At the vdW-DF-cx level, the (100) surface of PtPdSi2 (Pmn21) (3.6 Å film) shows a D(E) averaged from about 0.4 eV below to about 0.4 eV above EF of 0.576 states/eV per atom.
According to PBEsol, GePb3C3Sn (Pmm2, orthorhombic) has a D(E) averaged from about 0.4 eV below to about 0.4 eV above EF of 0.190 states/eV per atom.
At the optB86b-vdW level, Sn3SiGe2 (Imm2, orthorhombic) shows a D(E) averaged from about 0.4 eV below to about 0.4 eV above EF of 0.123 states/eV per atom.
At the PBE level, Mn2AgAl (P4/mmm, tetragonal) (remark: not the ground state) shows a D(E) averaged from about 0.4 eV below to about 0.4 eV above EF of 0.795 states/eV per atom, a spin polarisation of the electronic states near the Fermi level of -49.09 % and a largest single-site spin moment (m_max) of 2.971 Bohr magnetons.
According to LDA, a neutral Th-site vacancy in ThPt2 (Fd-3m, cubic) (24-atom supercell) has a D(E) averaged from about 0.4 eV below to about 0.4 eV above EF of 0.585 states/eV per atom.
According to LDA, Al substituting for Pb in antifluorite Mg2Pb (Al doping level: 25%) has a D(E) averaged from about 0.4 eV below to about 0.4 eV above EF of 0.251 states/eV per atom.
According to vdW-DF-cx, PtInAl (F-43m, cubic) (remark: doubtful) has a D(E) averaged from about 0.4 eV below to about 0.4 eV above EF of 0.425 states/eV per atom.
At the optB88-vdW level, WMoO2S2 (P-6m2, hexagonal) shows a D(E) averaged from about 0.4 eV below to about 0.4 eV above EF of 0.135 states/eV per atom.
At the revPBE level, MnCoFeNi5 (P4/mmm, tetragonal) shows a D(E) averaged from about 0.4 eV below to about 0.4 eV above EF of 1.218 states/eV per atom, a spin polarisation of the electronic states near the Fermi level of -44.63 % and a largest single-site spin moment (m_max) of 2.987 Bohr magnetons.
According to PBE, a neutral Ti antisite on the Nb site in TiNbCN (P4/mmm, tetragonal) (32-atom supercell) has a D(E) averaged from about 0.4 eV below to about 0.4 eV above EF of 0.397 states/eV per atom.
According to LDA, a neutral Ti-site vacancy in ThMn12-type Be12Ti (52-atom supercell) has a D(E) averaged from about 0.4 eV below to about 0.4 eV above EF of 0.207 states/eV per atom.
At the PBE level, Pt substituting for Cu (8-fold site) in CoCu3Al2 (R-3m, rhombohedral) (Pt doping level: 8.33%) shows a D(E) averaged from about 0.4 eV below to about 0.4 eV above EF of 0.735 states/eV per atom, a spin polarisation of the electronic states near the Fermi level of -31.96 %, a total spin magnetic moment of the cell of 3.853 Bohr magnetons and a largest single-site spin moment (m_max) of 0.911 Bohr magnetons.
At the PBE level, Cu substituting for Ni (site 2 of 2) in MgNi4S8 (R-3m, rhombohedral) (1 out of 8) shows a D(E) averaged from about 0.4 eV below to about 0.4 eV above EF of 0.499 states/eV per atom.
According to BLYP, beta-MoB2 (R-3m) has a D(E) averaged from about 0.4 eV below to about 0.4 eV above EF of 0.293 states/eV per atom.
At the PBE level, ZrNbCN (P4/mmm, tetragonal) shows a D(E) averaged from about 0.4 eV below to about 0.4 eV above EF of 0.377 states/eV per atom.
According to GFN1-xTB (tight binding), Si5C3Ge2 (Cm) has a D(E) averaged from about 0.4 eV below to about 0.4 eV above EF of 0.111 states/eV per atom.